Calculated properties

a mean-field microkinetic model on r2SCAN+rVV10//rev-vdW-DF2 (worse than guessing on published processes) run on thermal ALD of Rh on Rh(211) from [RhCl(CO)2]2, then CH3OH, doses: 10 Pa for 2 s then 100 Pa for 10 s, with 5 s purges (remark: this model missed its lab check; every site acts as a step edge in the model; the model has no sink for the precursor's carbon, so any that stays limits growth; the slab's lower magnetic state isn't used; unlimited, CVD-like growth from an endless supply of gas, with solid C favoured) finished: net Rh gain per ALD cycle at a substrate temperature of 400 °C = 710 atoms/nm²